crystal; symmetry; method; result
Sc3Ru3SiSb2; P-62m, hexagonal; r2SCAN; "C11 242 GPa; C12 112 GPa; C13 90.8 GPa; C33 223 GPa; C44 82.2 GPa"
Y2Ni3PtGa2; P3m1, trigonal; r2SCAN; "C11 195 GPa; C12 98.1 GPa; C13 62.6 GPa; C33 125 GPa; C44 36.9 GPa; C14 2.9 GPa"
Mg2Pd3Ag; Cmmm, orthorhombic; r2SCAN; "C44 69.5 GPa; C55 74.4 GPa; C66 46.1 GPa"
Y4ZnGa3; Pmm2, orthorhombic; r2SCAN; "C11 121 GPa; C12 61.6 GPa; C13 35.3 GPa; C22 86.0 GPa; C23 46.9 GPa; C33 130 GPa"
CrCo2; Cmcm, orthorhombic; r2SCAN; "C11 212 GPa; C12 129 GPa; C13 40.7 GPa; C22 336 GPa; C23 49.5 GPa; C33 328 GPa"
PrNiGa2; Cmmm; r2SCAN; "C44 54.9 GPa; C55 37.1 GPa; C66 62.7 GPa"
Y3InO6; R-3, rhombohedral; r2SCAN; C15 7.1 GPa
Y6ScAl2; C2/m, monoclinic; r2SCAN; C46 -0.1 GPa
Ti2Mn2Rh2GeSi; P-4m2; r2SCAN; "C11 396 GPa; C12 152 GPa; C13 145 GPa; C33 402 GPa; C44 122 GPa; C66 130 GPa"
Ti2GaAl5; Pbam; r2SCAN; "C44 81.5 GPa; C55 81.5 GPa; C66 68.3 GPa"
HfSnS3; Pnma; r2SCAN+rVV10; "C11 41.3 GPa; C12 22.8 GPa; C13 21.2 GPa; C22 117 GPa; C23 14.4 GPa; C33 42.6 GPa"
Sc8Ga2Bi; C2/m, monoclinic; r2SCAN; C46 8.0 GPa
ZnB4O7; Cmcm; r2SCAN; "C44 165 GPa; C55 114 GPa; C66 123 GPa"
SrMgAu2; R-3m, rhombohedral; r2SCAN; "C11 99.6 GPa; C12 45.0 GPa; C13 32.2 GPa; C33 61.2 GPa; C44 20.9 GPa; C14 2.4 GPa"
Ca8Ga2Ge; C2/m, monoclinic; r2SCAN; "C11 44.0 GPa; C12 18.0 GPa; C13 14.4 GPa; C22 62.2 GPa; C23 19.8 GPa; C33 51.5 GPa"
Ti3NbC; C2/m, monoclinic; r2SCAN; "C11 250 GPa; C12 113 GPa; C13 118 GPa; C22 248 GPa; C23 106 GPa; C33 213 GPa"
YbPdAl2; Cmcm, orthorhombic; r2SCAN; "C11 155 GPa; C12 66.2 GPa; C13 78.1 GPa; C22 94.4 GPa; C23 39.0 GPa; C33 123 GPa"
CuZnF5; P21/c; r2SCAN; C46 14.1 GPa
Y2NiGa; P21/m, monoclinic; r2SCAN; "C11 112 GPa; C12 59.8 GPa; C13 52.0 GPa; C22 109 GPa; C23 69.9 GPa; C33 74.5 GPa"
Zr7As2P2; Imm2, orthorhombic; r2SCAN; "C11 210 GPa; C12 104 GPa; C13 104 GPa; C22 202 GPa; C23 87.7 GPa; C33 238 GPa"
Sr3Cu4Ga2; C2/m, monoclinic; r2SCAN; C46 8.3 GPa
κ-Zr9Mo4Fe; -; r2SCAN; "C11 164 GPa; C12 88.3 GPa; C13 101 GPa; C33 182 GPa; C44 32.5 GPa"
ZnH4C4O4; C2/c, monoclinic; r2SCAN; "C44 9.9 GPa; C55 18.4 GPa; C66 20.7 GPa; C15 21.8 GPa; C25 1.2 GPa; C35 16.5 GPa"
SrCuAlTe3; P21/m, monoclinic; r2SCAN+rVV10; C46 2.4 GPa